In the lab, Ag (Fm-3m) shows a work function of 4.7 eV (photoelectric). the 4H hexagonal Ag(10-11) surface (6.6 Å thick layer) was studied in GGA-PBEsol, where its E_vac − EF equals 4.57 eV.
An As-for-Se substitution (As(Se)) in a sheet of ZrSeTe (on 1 of 12 sublattice sites) was studied in HSE (remark: doubtful: the k-mesh, or the interpolation on it, may be too coarse), where its E_vac − EF equals 5.00 eV.
the ZrCuSn(11-20) surface [P-6m2] (8.8 Å thick layer) was studied in r²SCAN, where its E_vac − EF equals 4.26 eV.
The (001) surface of MgLa2 [Cmcm] (14.3 Å film) was studied in GGA-PBEsol (remark: doubtful: the cells may differ in a second way, such as a distortion that only some of them made, so their differences needn't come from the stated change), where its E_vac − EF equals 3.18 eV.
A film with its surfaces parallel to the (001) planes of NdTe (thickness ≈ 10 Å, La substituted for the outermost Nd) was studied in r²SCAN, where its E_vac − EF equals 2.62 eV.
the YSc2Al(110) surface [P4mm] (7.0 Å thick layer) was studied in DFT-LDA, where its E_vac − EF equals 2.75 eV.
The (110) surface of Heusler ScPd2In [Fm-3m] (9.2 Å film) was studied in r2SCAN+SOC, where its E_vac − EF equals 4.03 eV.
the Ba2As(110) surface [Fm-3m] (13.6 Å thick layer) was studied in r2SCAN+SOC, where its E_vac − EF equals 2.42 eV.